Calculated properties

a-InGaZnO4 cooled at a rate of 270 × 10¹² K/s, Zn atom (bonded to 4 O at 1.87 to 2.12 Å), defect-free, quenched sample 6 | r2SCAN with semicore states (remark: such values missed their lab check; a learned potential made the glass; the sign means little, as η is near 1) | ⁶⁷Zn NMR quadrupolar coupling parameter C_Q -32.3 MHz